DFT results

With r2SCAN ΔSCF, we obtain for the point defect Rh_In in zinc-blende indium monophosphide (charge +2, atom: P with 1 Rh at 2.27 Å and 3 In at 2.65 Å, 2.3 Å from the defect) (remark: such values missed their lab check, which had only other elements; one k-point can split like atoms by about 0.3 eV) an initial-state part of the P 2p shift (relative to the perfect crystal) of 1.19 eV.